DFT results

With DFT-r2SCAN, we obtain for an O atom (bonded to 1 Ga and 2 Zn; 3.96 Å from the defect) at an O vacancy holding one H (charge +1; as H on metal; the missing O was bonded to 3 Ga; nearest metals Ga at 1.9 Å, Ga at 2.4 Å, Ga at 2.8 Å, Zn at 2.9 Å and Zn at 3.4 Å) in amorphous gallium zinc oxide with an atomic Ga:Zn ratio of 1:1 (remark: not checked against measurements; a learned potential made the glass; without the cell's charged background, about 0.2 eV higher per unit of positive charge; with the core hole its sign may differ) an initial-state ΔBE(O 1s) vs. the O mean in the defect-free film of -0.24 eV and an O 1s binding energy shift in the initial-state approximation, relative to the same atom without the defect of 0.09 eV.
Calculations on an O atom (bonded to 1 In and 2 Ga; 3.36 Å from the defect) at interstitial H (charge -1; as H on metal; nearest metals In at 1.7 Å, In at 3.0 Å, Ga at 3.1 Å, Ga at 3.3 Å and Ga at 3.6 Å) in a-InGaZnO (In:Ga:Zn = 2:3:1) with DFT-r2SCAN (remark: not checked against measurements; a learned potential made the glass; usually not the lowest form at this charge; without the cell's charged background, about 0.2 eV higher per unit of positive charge; with the core hole its sign may differ) yield an initial-state ΔBE(O 1s) vs. the O mean in the defect-free film of -0.22 eV and an O 1s binding energy shift in the initial-state approximation, relative to the same atom without the defect of 0.04 eV.
Calculations on an O atom (bonded to 1 In and 2 Zn; 3.57 Å from the defect) at an O vacancy (charge +2; the missing O was bonded to 3 In and 1 Zn; nearest metals Zn at 2.1 Å, In at 2.4 Å, In at 2.5 Å, In at 2.6 Å and In at 3.1 Å) in amorphous indium zinc oxide with an atomic In:Zn ratio of 5:1 with DFT-r2SCAN (remark: not checked against measurements; a learned potential made the glass; without the cell's charged background, about 0.2 eV higher per unit of positive charge; with the core hole its sign may differ) yield an initial-state ΔBE(O 1s) vs. the O mean in the defect-free film of -0.34 eV and an O 1s binding energy shift in the initial-state approximation, relative to the same atom without the defect of 0.16 eV.
With DFT-r2SCAN, we obtain for an O atom (bonded to 1 In, 1 Ga and 2 Zn; 3.21 Å from the defect) at interstitial H (charge -1; as H on metal; nearest metals Zn at 1.6 Å, Zn at 1.7 Å, In at 2.9 Å, In at 2.9 Å and Zn at 3.0 Å) in amorphous In-Ga-Zn oxide (In:Ga:Zn = 1:1:4) (remark: not checked against measurements; a learned potential made the glass; usually not the lowest form at this charge; without the cell's charged background, about 0.2 eV higher per unit of positive charge; with the core hole its sign may differ) an initial-state ΔBE(O 1s) vs. the O mean in the defect-free film of 0.03 eV and an O 1s binding energy shift in the initial-state approximation, relative to the same atom without the defect of 0.12 eV.